DFT results

When In4GaAs4Sb in R3m is calculated with DFT (PBEsol), the volume is 28.3 Å³/atom.